tetragonal CePdAl3(100) slab, 8.5 Å film / hybrid DFT (HSE06) / near-Fermi-level density of states (DOS, window half-width ≈ 0.2 eV): 0.806 states/eV per atom
VFePtPd (I-4m2, no. 119) / r²SCAN+rVV10 (remark: doubtful) / near-Fermi-level density of states (DOS, window half-width ≈ 0.2 eV): 0.678 states/eV per atom / avg. Fermi velocity vF: 2.878 10⁵ m/s / spin polarization P close to the Fermi level: -61.82 % / largest local spin magnetic moment μ_spin: 3.119 Bohr magnetons
RhGa4(001) slab (P-421c, no. 114), 13.0 Å film / optB86b-vdW / near-Fermi-level density of states (DOS, window half-width ≈ 0.2 eV): 0.304 states/eV per atom
MoRh4(110) slab (I4/m, no. 87), 4.3 Å film / optB86b-vdW / near-Fermi-level density of states (DOS, window half-width ≈ 0.2 eV): 1.976 states/eV per atom
AgS2 (Fmmm, no. 69) / HSE06+D3(BJ) / near-Fermi-level density of states (DOS, window half-width ≈ 0.2 eV): 0.110 states/eV per atom
Sr2AuAl(11-20) slab (R3m, no. 160), 9.0 Å film / MS0 / near-Fermi-level density of states (DOS, window half-width ≈ 0.2 eV): 0.886 states/eV per atom
ScTiIrNi(110) slab (F-43m, no. 216), 4.4 Å film / HISS+SOC / near-Fermi-level density of states (DOS, window half-width ≈ 0.2 eV): 0.690 states/eV per atom
SrAuIn(010) slab (Pnma, no. 62), 9.5 Å film / MGGAC / near-Fermi-level density of states (DOS, window half-width ≈ 0.2 eV): 0.456 states/eV per atom
Ti3SnC (P4/mbm, no. 127) / DFT (PBEsol) / near-Fermi-level density of states (DOS, window half-width ≈ 0.2 eV): 0.941 states/eV per atom / Hill-averaged shear modulus GH: 52.99 GPa / Hill-averaged Young's modulus: 143.4 GPa / elastic stiffness coefficient c11: 249.5 GPa / elastic stiffness coefficient c12: 107.1 GPa / elastic stiffness coefficient c13: 131.6 GPa
Ca3IrAl3Si2 (P-62m, no. 189) / rev-vdW-DF2 (remark: doubtful) / near-Fermi-level density of states (DOS, window half-width ≈ 0.2 eV): 0.686 states/eV per atom
Ta2Ru3Al (P4/mmm) / DFT (r2SCAN) / near-Fermi-level density of states (DOS, window half-width ≈ 0.2 eV): 0.761 states/eV per atom
ZrTa5C6(010) slab (Cmmm, no. 65), 6.7 Å film / mTASK / near-Fermi-level density of states (DOS, window half-width ≈ 0.2 eV): 0.286 states/eV per atom
PtPb2(100) slab (I4/mcm, no. 140), 13.9 Å film / AM05 / near-Fermi-level density of states (DOS, window half-width ≈ 0.2 eV): 0.553 states/eV per atom
MgFe4Sn6(001) slab (I-42m, no. 121), 9.5 Å film / HISS / near-Fermi-level density of states (DOS, window half-width ≈ 0.2 eV): 0.244 states/eV per atom / largest local spin magnetic moment μ_spin: 3.002 Bohr magnetons
La2Fe2Al2C(010) slab (C2/m, no. 12), 8.4 Å film / DFT (r2SCAN) / near-Fermi-level density of states (DOS, window half-width ≈ 0.2 eV): 0.860 states/eV per atom
Sc4InC2S(11-20) slab (P-6m2, no. 187), 8.4 Å film / hybrid DFT (HSE06) (remark: doubtful) / near-Fermi-level density of states (DOS, window half-width ≈ 0.2 eV): 0.307 states/eV per atom